{"formula": "α-cristobalite SiO2(101) with 4.9 single silanols per nm²", "case": "band of the Si-O stretch of O bonded to Hf and Si (mixed with the Hf-O stretch of O bonded to Hf and Si; one mode per cell) at the reacting site before the step O-HfCl3* + H → O-HfCl2* + HCl (earlier: HfCl4 binds at O-H and loses Cl as HCl), 1.6 nm² cell", "xc": "DFT-PBEsol", "average length of the stretching bonds [Å]": 1.629}